[HISS] oxygen vacancy with 2 incorporated fluorine atoms near the interface of amorphous Al2O3 on amorphous InGaZnO4, distance from interface 1 into the amorphous Al2O3: 2.0 Å (remark: one site in one model; shallow levels aren't counted): stable charge state across the a-InGaZnO4 band gap = 0.00 e
[DFT-r2SCAN] oxygen vacancy near the a-SiO2/a-InGaZnO4 interface, distance from interface 1 into the amorphous InGaZnO4: 3.3 Å (remark: one site in one model; shallow levels aren't counted; includes a wider rearrangement of the stack; a lower structure may be missing): stable charge state across the a-InGaZnO4 band gap = 2 e